Simulation summary

WC predicts that HCrO2 [Cc] has a largest spin moment on one atom of 2.701 μB.
DFT-HSE06 gives W replacing Mg in karrooite (MgTi2O5) (1/6 substitution) (remark: doubtful: differences from other cells or methods may come from unequal k-meshes, smearings or other settings) a largest spin moment on one atom of 0.989 μB.